Simulation summary

formula	symmetry	case	theory	remark	result
zinc-blende InP	-	Asᵢ center, Δμi = 0 for all elements, relative to the elemental phases	r2SCAN+rVV10 with HSE06 band edges	a lower state may be missing; the guest may have taken a host atom's site; not checked against measurements	formation energy with Fermi level in mid gap 3.06 eV; most stable charge with Fermi level in mid gap 1 e
cubic BAs	-	Zr(B) center, Δμi = 0 for all elements, relative to the elemental phases	rev-vdW-DF2 with HSE06 band edges	not checked against measurements	formation energy with Fermi level in mid gap 3.72 eV; most stable charge with Fermi level in mid gap 1 e
HfO₂	Pca2₁	K(Hf) center, Δμi = 0 for all elements, relative to the elemental phases	rev-vdW-DF2 with HSE06 band edges	not converged with the cell's size; not checked against measurements	formation energy with Fermi level in mid gap 7.51 eV; most stable charge with Fermi level in mid gap -3 e
1T-HfS₂	P-3m1	La(Hf) center, Δμi = 0 for all elements, relative to the elemental phases	rev-vdW-DF2 with HSE06 band edges	not checked against measurements	formation energy with Fermi level in mid gap 0.37 eV; most stable charge with Fermi level in mid gap -1 e
α-GeTe	R3m	C(Te) center, Δμi = 0 for all elements, relative to the elemental phases	HSE06	not checked against measurements	formation energy with Fermi level in mid gap 3.09 eV; most stable charge with Fermi level in mid gap -2 e; formation energy with Fermi level at valence band top (charge -2) 3.81 eV
ZrSiO4	I41/amd	Bi on Zr's site, with the pure elements as reservoirs	HSE06	a hybrid suits this metal reservoir poorly; not checked against measurements	formation energy with Fermi level in mid gap 8.23 eV; most stable charge with Fermi level in mid gap -1 e; formation energy with Fermi level at valence band top (charge +1) 7.76 eV; formation energy with Fermi level at valence band top (charge 0) 9.54 eV; formation energy with Fermi level at valence band top (charge -1) 11.46 eV
2H-AlN	-	aluminum-site bismuth, chemical potentials referenced to the elemental phases	HSE06	not checked against measurements	formation energy with Fermi level in mid gap 7.77 eV; most stable charge with Fermi level in mid gap 0.00 e; formation energy with Fermi level at valence band top (charge +2) 3.20 eV; formation energy with Fermi level at valence band top (charge +1) 5.15 eV; formation energy with Fermi level at valence band top (charge 0) 7.77 eV; formation energy with Fermi level at valence band top (charge -1) 12.57 eV
diamond cubic Si	Fd-3m	Pt(Si) center, Δμi = 0 for all elements, relative to the elemental phases	HSE06	not converged with the cell's size; a hybrid suits this metal reservoir poorly; not checked against measurements	formation energy with Fermi level in mid gap 0.47 eV; most stable charge with Fermi level in mid gap 0.00 e; formation energy with Fermi level at valence band top (charge 0) 0.47 eV
ZnInGaO₄	R3m	Ir(In) center, Δμi = 0 for all elements, relative to the elemental phases	HSE06	a hybrid suits this metal reservoir poorly; not checked against measurements	formation energy with Fermi level in mid gap 2.25 eV; most stable charge with Fermi level in mid gap 1 e; formation energy with Fermi level at valence band top (charge +2) -0.10 eV; formation energy with Fermi level at valence band top (charge +1) 0.73 eV; formation energy with Fermi level at valence band top (charge 0) 2.66 eV
B-Ta₂O₅	-	Cu(Ta) center, Δμi = 0 for all elements, relative to the elemental phases	HSE06	a hybrid suits this metal reservoir poorly; not checked against measurements	formation energy with Fermi level in mid gap 9.95 eV; most stable charge with Fermi level in mid gap -3 e; formation energy with Fermi level at valence band top (charge +4) 8.36 eV; formation energy with Fermi level at valence band top (charge +3) 8.77 eV; formation energy with Fermi level at valence band top (charge +2) 9.28 eV; formation energy with Fermi level at valence band top (charge +1) 10.44 eV
YAl₃N₄	Cm	In(Y) center, ordered structure, atoms exchanged with the bulk elements	HSE06	a hybrid suits this metal reservoir poorly; not checked against measurements	formation energy with Fermi level in mid gap 2.29 eV; most stable charge with Fermi level in mid gap 0.00 e; formation energy with Fermi level at valence band top (charge 0) 2.29 eV
2H-WSe2	P63/mmc	Mg on W's site, with the pure elements as reservoirs	HSE06	a hybrid suits this metal reservoir poorly; not checked against measurements	formation energy with Fermi level in mid gap 2.33 eV; most stable charge with Fermi level in mid gap -1 e; formation energy with Fermi level at valence band top (charge 0) 2.78 eV; formation energy with Fermi level at valence band top (charge -1) 3.09 eV; formation energy with Fermi level at valence band top (charge -2) 4.21 eV
2H-MoSe2	P63/mmc	Sb on Mo's site, with the pure elements as reservoirs	r2SCAN+rVV10 with HSE06 band edges	not checked against measurements	formation energy with Fermi level in mid gap 4.55 eV; most stable charge with Fermi level in mid gap -1 e
zinc-blende GaP	-	Moᵢ center, Δμi = 0 for all elements, relative to the elemental phases	rev-vdW-DF2 with HSE06 band edges	a lower state may be missing; not checked against measurements	formation energy with Fermi level in mid gap 3.62 eV; most stable charge with Fermi level in mid gap 0.00 e
cristobalite-like GeSe₂	I-42d	Sb(Se) center, Δμi = 0 for all elements, relative to the elemental phases	r2SCAN+rVV10 with HSE06 band edges	not checked against measurements	formation energy with Fermi level in mid gap 1.35 eV; most stable charge with Fermi level in mid gap 0.00 e
α-quartz SiO2	P3221	H on O's site, with the pure elements as reservoirs	rev-vdW-DF2 with HSE06 band edges	not checked against measurements	formation energy with Fermi level in mid gap 5.73 eV; most stable charge with Fermi level in mid gap 1 e